formula & symmetry & case & method & remark & highest Γ-point phonon frequency [cm^-1] \\
\hline
Zr-Rh-Pd-Au compound ZrRhPdAu & Pmmm & +1.6% strain along the [010] axis, no transverse cell relaxation & HSE06 hybrid DFT & without LO-TO splitting & 187 \\
AuNO$_2$F$_6$ & P2/m & pressurized to 1.5 GPa & HSE06+D3(BJ) & without LO-TO splitting & 2524 \\
Mn-Pt compound Mn$_5$Pt & Cmmm & - & PET-OMat-S (machine-learned potential) & without LO-TO splitting & 235 \\
HgIn$_4$Sb$_4$Se & R3m & - & r2SCAN meta-GGA & without LO-TO splitting & 205 \\
Mo$_3$S$_4$SeTe & Cm & pressurized to 4 GPa & r²SCAN+D3(BJ) & without LO-TO splitting & 451 \\
AgCo2BO4 & I-42m & - & PET-OMat-S (machine-learned potential) & not the ground state; without LO-TO splitting & 832 \\
titanium niobium germanide TiNbGe & I4/mmm & - & HSE06 hybrid DFT & without LO-TO splitting & 317 \\
Ge2SSe3 & Cm & -2.4% biaxial strain in the (001) plane & r²SCAN+D3(BJ) & without LO-TO splitting & 419 \\
HfSi$_3$C$_4$ & R3m & - & PET-OMAD-S (machine-learned potential) & without LO-TO splitting & 901 \\
Bi$_4$Te$_4$SeS & P2/m & - & rVV10 & without LO-TO splitting & 167 \\
2H-VSe$_2$ & P6$_3$/mmc & - & rVV10 & without LO-TO splitting & 319 \\
zinc-blende BeS & - & - & r2SCAN meta-GGA & without LO-TO splitting & 556 \\
aluminum niobium oxide AlNbO$_4$ & F$\bar{4}$3m & - & PBEsol+U & without LO-TO splitting & 1024 \\
Zr2Ag3 & P4/nmm & +2% biaxial strain in the (100) plane & DFT (PBEsol) & without LO-TO splitting & 213 \\
Ta-Pt compound TaPt$_2$ & Immm & - & WC & without LO-TO splitting & 176 \\
rubidium lithium iodide Rb$_3$Li$_2$I$_5$ & Immm & - & SevenNet-l3i5+D3(BJ) (machine-learned potential) & without LO-TO splitting & 329 \\